Calculated properties

According to ωB97X-D3(BJ), gaseous TaCl3(NMe2)⁻ (singlet, anion of: trichloro(dimethylamido)tantalum) (remark: a ground state's spin is unsure) has a ZPE of 2.302 eV.

At the r2SCAN-D4//ωB97X-D3(BJ) level, the gas-phase dissociative electron attachment e⁻ + TaCl4(OtBu) → TaCl4 + OtBu⁻ (remark: not checked against measurements) shows a thermodynamic threshold (T = 0 K) of 2.52 eV.

According to r²SCAN, interstitial hydrogen close to the interface of Al2O3 with the (0001) face of 4H-SiC (4.8 Å into the 4H-SiC from interface 2, the C face, (000-1), of 4H-SiC against Al2O3, bonded to 1 C + 1 Si at charge +1, bonded to 3 Si at charge -1) (remark: one site in one model; the same calculation in HSE06 missed its lab check) has a U_eff (q = 0) of -1.11 eV.

At the HSE06 ΔSCF on r2SCAN+rVV10 geometries level, an O atom (in Cl2MoO2; bonded to Mo) of reacted MoO2Cl2 (split into ClMoO2 (on Ga and N) and Cl (on Ga)) on bare, unpassivated (10-10) GaN (coverage 1.01 per nm²) (remark: not checked against measurements; other products may be lower; less sure, as electrons probably drifted into a level that the hole pulls down) shows a ΔE_B(O 1s) relative to Mo-bonded O in MoO2Cl2 gas of -2.28 eV.

According to LC-ωPBE-D3(BJ)/SMD//B3LYP-D4, Si-Si scission by HF(aq) (Si model cluster: Si(SiH3)F2-SiH3) (3 further explicit waters, etchant at 1 mol/L, associative path) (remark: this method missed its lab check) has a Gibbs energy change ΔG for forming the prereaction complex from the separated reactants at 25 °C of 23.8 kJ/mol, a relative Gibbs energy of TS1 (Si-F bond forming and H transfer, 25 °C, separated reactants taken as zero) of 24.7 kJ/mol, a Gibbs energy of the addition intermediate at 25 °C measured from the isolated reactants of 19.0 kJ/mol, a Gibbs free energy of TS2 (Si–Si cleavage with 2 H transfers) relative to the separated reactants at 25 °C of 87.9 kJ/mol and a relative free energy of the product complex (PC) at 25 °C, with the sum of the isolated reactants set to zero of -86.5 kJ/mol.

According to rev-vdW-DF2, COH adsorbed on Mo(111) (remark: this method missed its lab check) has a formation energy relative to CH4(g), H2O(g) and H2(g) of 1.08 eV.

At the HSE level, phosphorus replacing hafnium in m-HfO2 (charge 0, spin 1/2, about C1 symmetry, nucleus: O with 3 Hf at 2.08 to 2.14 Å, 2.8 Å from the atom with the most spin) (remark: this charge is never the stable one) shows a PAW-sphere p spin population of the atom of 0.032 electrons.

At the r2SCAN+rVV10//rev-vdW-DF2 level, the reaction Co(acac)* → Co* + acac* on Co/Si-terminated CoSi(100) (acac: acetylacetonate) (remark: the same calculation in rev-vdW-DF2 missed its lab check; the energy of spin polarization is rev-vdW-DF2's; the saddle has no imaginary mode on a rigid slab; may be too high, as its change with spin is borrowed; the barrier may be too low, as DFT didn't follow the whole path; a much lower path may exist; the slab's lower magnetic state isn't used) shows a forward activation barrier from the adsorbed reactant of 1.75 eV.

According to DD-PBE0, N on O's site in amorphous Ga-Zn oxide (Ga:Zn = 5:1) (at an O site originally bonded to Ga at 1.80 Å, Ga at 1.83 Å, Zn at 2.03 Å) (remark: a learned potential made the glass; not checked against measurements, and a related check on crystals missed; a single hole may be bound too weakly; one site in one model) has a (+1/0) level's depth below the conduction band minimum of 2.01 eV, a (0/−1) level's depth below the conduction band minimum of 2.00 eV, a (+1/0) level relative to the valence band maximum of 2.80 eV and a (0/−1) level relative to the valence band maximum of 2.81 eV.

According to PBE0-D3(BJ)//ωB97X-D3(BJ), the gas-phase reaction CoCp2 + Si(NH2)4 → Co(NHSi(NH2)3)Cp + CpH (second reactant: a molecular model of an amino group; surface modeled: silicon nitride) (remark: not checked against measurements; the new group bends back onto the metal, which a surface may not allow; a ground state's spin is unsure) has an enthalpy of reaction at 298 K of 71.3 kJ/mol.

At the ωB97M-V//ωB97X-D3(BJ) level, gaseous CoCl(CO) (name: carbonylchlorocobalt) shows a multiplicity of the electronic ground state of 3.

According to harmonic transition-state theory on rev-vdW-DF2, the reaction CH3Br* → CH3* + Br* on N/Ti-terminated TiN(100) (remark: this method missed its lab check on barriers) has a log10(k_1/s⁻¹), forward step, T = 200 °C of 10.3, a log10(k_1/s⁻¹), forward step, T = 300 °C of 10.9, a log10(k_1/s⁻¹), forward step, T = 400 °C of 11.3, a base-10 logarithm of the per-site reverse rate constant in s⁻¹ at 300 °C and unit coverages of -2.5 and a log10 of the reactive sticking probability at 300 °C of -0.4.